Computed values

## polar Pca2₁ phase of HfO₂ with 6.25 cat.% Bi and compensating vacancies on 1.56% of O sites, 0 GPa, one Hf₃₀Bi₂O₆₃ quasirandom supercell, spatially uniform +P to −P switching, tetragonal pathway
HSE06 on r²SCAN+rVV10 geometries results
remark: the tetragonal structure is distorted
calculated band gap (at the transition state): 3.75 eV

## the gas-phase reaction B(NEt2)3 → B(NEt2)2 + NEt2
a collision-limit estimate on CCSD(T)//PBE0-D3(BJ) results
remark: not checked against measurements
log10 of an upper bound on the high-pressure rate constant in s⁻¹ (200 °C): -27.9
log10 of an upper bound on the high-pressure rate constant in s⁻¹ (300 °C): -19.1
log10 of an upper bound on the high-pressure rate constant in s⁻¹ (400 °C): -13.0

## adsorbate-free Rh (111) facet, C atom (bonded to 2 H and C, and to Rh of the surface; one of 2 alike) of intact adsorbed C2H4, at a coverage of 1.01/nm²
r²SCAN ΔSCF on r²SCAN+rVV10 geometries results
core-level C 1s binding energy (from the Fermi level, calibrated to one measured line): 283.79 eV

## CH₃C(N)NC(CH₂)CO on Cu(111)
rev-vdW-DF2 results
net Bader charge on the adsorbate: -1.18 e
work function change on adsorption (one adsorbate per 0.9 nm²): -0.23 eV
highest harmonic wavenumber of the adsorbate: 3102 cm-1

## low quartz (SiO₂), defect pair of a substitutional P impurity at the Si site and a substitutional Ga impurity at the Si site, charge -1, spin 1/2, about C1 symmetry, nucleus: Ga with 4 O at 1.79 to 1.83 Å, part of the defect, 3.14 Å from the atom with the most spin
HSE06 results
remark: this charge is never the stable one; the isotropic part lacks core polarization
isotropic ⁶⁹Ga hyperfine coupling a: -4.41 MHz
axial ⁶⁹Ga hyperfine coupling b (A∥ = a + 2b): 0.26 MHz

## the reaction CH* + O* → OH* + C* on Mo(321)
optB88-vdW//rev-vdW-DF2 results
remark: not checked against measurements
reaction energy (each species adsorbed separately): 0.59 eV

## bare Ge(001)-2×1 surface, reaction AsH3(g) → AsH2* + H* (dissociative adsorption; AsH2 goes to the Ga atom and H to the Ge atom) at the two atoms of one dimer (bare Ge and bare Ga), 2.56 nm² surface cell
transition-state theory on r²SCAN+rVV10 results
remark: this method missed its lab check on barriers; a higher saddle may lie on the way; the adsorbed state is at another site
log10 of the rate constant of crossing the barrier in s⁻¹ (from the adsorbed state, 300 °C): 6.4
log10 of the rate constant of crossing the barrier in s⁻¹ (from the adsorbed state, 400 °C): 7.4
log10 of the rate constant of crossing the barrier in s⁻¹ (from the adsorbed state, 500 °C): 8.1

## HexSH adsorbed on TiN(111), with a full layer of NH in the places of the next N, molecularly adsorbed at 0.68 per nm²
vdW-DF2 results
remark: not checked against measurements; an idealized termination
adsorption energy (negative if bound): -0.63 eV

## In-Ga-Zn oxide (amorphous, 2:1:1 metal atomic ratio), Ga atom (bonded to 4 O at 1.81 to 1.87 Å), defect-free, melt-quenched sample 6
LAK on r²SCAN geometries results
remark: such values missed their lab check; a learned potential made the glass; the sign means little, as η is near 1
quadrupole coupling C_Q of ⁷¹Ga: -12.3 MHz

## the gas-phase reaction HfCpCl3 + SiH3NHSiH3 → Hf(N(SiH3)2)CpCl2 + HCl, second reactant: a molecular model of an imide bridge; surface modeled: silicon nitride
ωB97X-D3(BJ) results
activation entropy at 298 K and 1 bar (from separated reactants, singlet path): -211.9 J/(mol K)
zero-point contribution to the activation enthalpy (from separated reactants, singlet path): -5.0 kJ/mol

## low-density a-InGaZnO₄ model with ρ = 5.53 g·cm⁻³, In atom (neighbours O at 2.10, 2.12, 2.16, 2.20 and 2.25 Å; nearest metal Ga at 2.95 Å; 2.52 Å from the defect) at an O vacancy (charge +1; the missing O was bonded to 2 In and 1 Ga; nearest metals Ga at 1.9 Å, In at 1.9 Å, In at 2.5 Å, Zn at 3.2 Å and In at 3.5 Å)
LAK on r²SCAN geometries results
remark: a learned potential made the glass; this form is never the stable one in HSE06
net s spin on the atom (in its PAW sphere): 0.001 electrons
net p spin on the atom (in its PAW sphere): -0.001 electrons
net d spin on the atom (in its PAW sphere): 0.001 electrons

## zinc-blende AlP in F-43m, Si on Al's site, charge +1, no free-carrier scattering, 1e20 defects/cm³
PBEsol (partly with r²SCAN force constants) + T-matrix and Boltzmann transport results
remark: the same calculation in r2SCAN missed its lab check on dopants that give free carriers; the defect's scattering is probably a little low
lattice thermal conductivity at 200 K: 122 W/(m K)
lattice thermal conductivity at 400 K: 51.5 W/(m K)
lattice thermal conductivity at 600 K: 32.1 W/(m K)

## In-Ga-Zn oxide (amorphous, 1:3:6 metal atomic ratio), Zn atom (neighbours O at 1.95, 2.00, 2.02 and 2.10 Å; nearest metal Ga at 2.61 Å; 1.98 Å from the defect) at an O vacancy (charge +1; the missing O was bonded to 1 Ga and 3 Zn; nearest metals Ga at 1.6 Å, Zn at 2.0 Å, Zn at 2.0 Å, Zn at 2.6 Å and Zn at 3.5 Å)
r²SCAN results
remark: not checked against measurements; a learned potential made the glass; the isotropic part lacks core polarization; this form is never the stable one in HSE06
isotropic ⁶⁷Zn hyperfine coupling: -9.0 MHz
principal ⁶⁷Zn hyperfine value (smallest in size): -7.6 MHz
principal ⁶⁷Zn hyperfine value (middle in size): -9.3 MHz
principal ⁶⁷Zn hyperfine value (largest in size): -10.1 MHz

## β-Si3N4(0001) with 6.0 OH and 6.0 NH per nm², etch step (*N)2(*NH)SiF + HF(g) → (*N)2SiF2···*NH2 (HF adding across the Si-N back bond (to *NH)), 1.50 nm² cell
r²SCAN+rVV10 results
remark: the surface is metastable, as it has a lower form
zero-point correction to the activation barrier (from the adsorbed state): 0.03 eV
zero-point correction to the transition-state energy (relative to the separated reactants): 0.10 eV
zero-point correction to the adsorption energy before reaction: 0.07 eV
zero-point correction to the reaction energy (from the separated reactants to the product): 0.15 eV

## gas-phase reaction Al(C2H5)2Cl → Al(C2H5) + CH3CH2Cl
CCSD(T)//PBE0-D3(BJ) results
remark: not checked against measurements
reaction enthalpy at 298 K: 320.8 kJ/mol

## W(110) (clean surface), ordered monolayer of the phosphonic acid C12H27O3P (R-PO(OH)2 → RPO3H* + ½ H2, R = dodecyl), 4.72 molecules/nm², 1 per cell
rev-vdW-DF2 results
remark: this kind of calculation missed its lab check; such tilts were far too large
tilt of the tails from the surface normal: 34 degrees

## lateral C diffusion within the coincidence-lattice interface of Rh(111) on Ti-terminated TiN(111), surface cell ratio 16:13, misorientation 13.9°, ε1 = -0.4% and ε2 = -0.4% in TiN
PBEsol results
remark: the same calculation in r2SCAN missed its lab check; an idealized interface
migration barrier of the interstitial C (along [-101]): 2.35 eV
migration barrier of the interstitial C (along [1-21]): 2.35 eV

## the reaction Co(CH3)Cl* + H* → CoCl* + CH4* on Al/Co-terminated CoAl(110)
harmonic transition-state theory on RPBE//rev-vdW-DF2 results
remark: the program warned about an electronic state; the saddle is only one stage's, and another may be higher; DFT didn't follow the whole path
log10 of the backward rate constant in s⁻¹ (300 °C, per site at unit coverages): 0.1

## In-Ga-Zn oxide (amorphous, 2:1:2 metal atomic ratio), O atom (of those within 4 Å) whose 1s level changes most at an O vacancy holding one H (charge +1)
r²SCAN ΔSCF results
remark: not checked against measurements; a learned potential made the glass; without the cell's charged background, about 0.2 eV higher per unit of positive charge; some sites include a lasting rearrangement of the glass
core-level O 1s binding-energy shift (relative to its element's mean in the defect-free film, mean over 12 sites): 0.14 eV
core-level O 1s binding-energy shift (relative to its element's mean in the defect-free film, lowest of 12 sites): -0.48 eV
core-level O 1s binding-energy shift (relative to its element's mean in the defect-free film, highest of 12 sites): 0.88 eV

## gas-phase reaction CHF3 → CHF2 + F
a collision-limit estimate on ωB97M(2)//PBE0-D3(BJ) results
remark: not checked against measurements
log10 of an upper bound on the high-pressure rate constant in s⁻¹ (200 °C): -40.1
log10 of an upper bound on the high-pressure rate constant in s⁻¹ (300 °C): -29.9
log10 of an upper bound on the high-pressure rate constant in s⁻¹ (400 °C): -22.8

## SiH₄ adsorbed on the Co/Si termination of CoSi(100)
RPBE//rev-vdW-DF2 results
remark: the same calculation in rev-vdW-DF2 missed its lab check
adsorption energy (negative if bound): -0.51 eV

## Si dangling bond (backed by two N and one O) with P in place of the Si near the interface of SiO2 on Si3N4, 0.7 Å from interface 2 on the amorphous Si₃N₄ side
HSE06 results
remark: one site in one model; the defect moves or rebonds away from this site
net spin moment (charge state +2): 0.00 μB
length of the P atom's shortest bond, to O (charge state +2): 1.494 Å
intrinsic atomic orbital (IAO) charge of the P atom (charge state +2): 1.82 e

## interstitial oxygen impurity just beneath the (111) face of iridium, O adlayer at 10.3 at./nm² (6 at./cell), most weakly held atom buried at its energetically preferred site no more than 2.15 Å down, rest of the layer still on the surface
rev-vdW-DF2 results
height of O above the clean surface's top atoms: -0.35 Å
distance from O to the nearest Ir: 1.98 Å
distance from O to the nearest O: 2.42 Å
distance from O to the nearest other O of the layer: 2.42 Å
Bader charge of O: -0.85 e

## SiO₂ (amorphous, Si:OH = 6:1, model formula Si₃₆O₇₅H₆), reaction Si-O + H2 → Si-H + H-O of one molecule with one Si-O bond, attack at the Si of one SiO4 unit, 1.61 Å bond taken as typical, leaving O shared by 2 Si with a bridging angle of 157°
transition-state theory on r²SCAN+rVV10 results
remark: not checked against measurements; the glass is a bond-switching model; no tunnelling or back reaction
log10 of the prefactor in s⁻¹ (including the zero-point term, 900 °C): 11.4

## InF3(01-12), reaction In(OCH3)* + F* + Si(CH3)3(OCH3)(g) → In(OCH3)2* + SiF(CH3)3(g) at a top In atom (originally bonded to 6 F), 1.17 nm² cell
rev-vdW-DF2//r²SCAN+rVV10 results
remark: not checked against measurements
reaction energy of the ligand's uptake: -0.34 eV

## AlN(0001), with NH2 on three in four of the top Al atoms and NH3 on the rest, etch step *Al + *NH2 + HF(g) + HF(g) → *Al-F + HF(g) + NH3(g) (HF turning NH2 into NH3, with a second HF as the proton's relay), 1.00 nm² cell
HSE06-D3(BJ)//r²SCAN+rVV10 results
remark: not checked against measurements; a higher saddle may lie on the way; the polar slab has an unscreened field; the saddle covers only a later part of the step
activation barrier (from the start of the path): 1.77 eV
transition-state energy (relative to the separated reactants): 0.20 eV

## amorphous In-Ga oxide (In:Ga = 2:1)
DD-PBE0 results
remark: a learned potential made the glass; larger cells give narrower gaps
calculated gap with tail states: 3.22 eV

## Si(100)-(2×1) with one H on each dimer atom and adsorbed SOCl₂, molecularly adsorbed at 0.85 per nm²
r²SCAN+rVV10 results
remark: at best metastable, as a reacted form is lower in r2SCAN+rVV10
deformation energy of the surface: 0.01 eV
deformation energy of the adsorbate: 0.00 eV
interaction energy of the deformed adsorbate and surface: -0.35 eV
nonlocal dispersion term of the adsorption energy: -0.23 eV
zero-point energy change on adsorption: 0.01 eV
highest harmonic wavenumber of the adsorbate: 1242 cm-1

## isolated system of one neutral hydrogen atom and one neutral bromine atom, ΔE = E_pair − ΣE_atom, lowest electronic state identified
scalar-relativistic r²SCAN results
remark: not checked against measurements
interaction energy (0.25 Å apart): 447.9 eV
interaction energy (0.3 Å apart): 295.3 eV
interaction energy (0.35 Å apart): 205.7 eV
interaction energy (0.4 Å apart): 149.1 eV
interaction energy (0.45 Å apart): 111.0 eV
interaction energy (0.5 Å apart): 83.62 eV

## V_O–N complex (2 N in place of 2 O next to the vacancy) near the a-SiO₂/a-InGaZnO₄ interface in model 2, 2.3 Å from interface 1 on the amorphous InGaZnO₄ side
HSE06 results
remark: one site in one model; the defect moves or rebonds away from this site; this method missed its lab check
isotropic N-14 hyperfine coupling of the atom with the most spin (charge state +1): 28.8 MHz

## bare anatase TiO2(101), surface Ti atom (bonded to 5 O, and to Br of the adsorbate; 0.5 Å below the adsorbate-free surface's top heavy atom) beside reacted HBr (split into Br (on Ti) and H (on O)), coverage 0.86 per nm²
PBEsol ΔSCF on r²SCAN+rVV10 geometries results
remark: its lab check passed, but had no case like this; its calibration, in a metal, may not carry over; other products may be lower; less sure for a transition metal in a compound
core-level Ti 2p3/2 binding energy (from the vacuum level of the adsorbate-free surface, calibrated to one measured line): 462.90 eV

## In-Ga-Zn oxide (amorphous, 4:1:1 metal atomic ratio), In atom (bonded to 6 O; 3.60 Å from the defect) at an O vacancy holding two H (charge 0; as two H on metals; the missing O was bonded to 3 In and 1 Zn; nearest metals In at 2.1 Å, In at 2.1 Å, In at 2.1 Å, In at 3.3 Å and In at 3.8 Å)
LAK on r²SCAN geometries results
remark: such values missed their lab check, which had only other elements; a learned potential made the glass; includes a lasting rearrangement of the glass
quadrupole coupling C_Q of ¹¹⁵In: 74 MHz